First-principles data

Sr2Cu2Zn (Immm)
functional: DFT (PBEsol)
volume: 23.6 Å^3/atom

cubic ordered Mg₀.₇₅Cd₀.₂₅Te (Pm3̄m, no. 221)
functional: TM
volume: 26.1 Å^3/atom